Computed values

Compound  System  Theory  Remark  Result
clean (0001) surface of the β polymorph of Si3N4  band of the antisymmetric Si-N stretch of N bonded to Hf and two Si (3 modes per cell) at the reacting site after the step HfCl4 → HfCl3* + Cl*, supercell cross-section 1.5 nm²  DFT (PBEsol)  such values missed their lab check in r2SCAN+rVV10; the product may have lower forms  intensity-weighted mean harmonic frequency 939 1/cm
hydroxylated α-Al2O3(0001) with a bridging OH density of 15.3 nm⁻²  band of the bend of OH bonded to two Al (mixed with the bend of OH bonded to two Al and Hf; the highest in wavenumber of 4 such; one mode per cell) at the reacting site after the step O-H* + Hf(MeCp)2Me(OMe) → O-Hf(MeCp)2(OMe)* + CH4, supercell cross-section 1.4 nm²  DFT (PBEsol)  such values missed their lab check in r2SCAN+rVV10; the product may have lower forms  harmonic vibrational frequency 1023 1/cm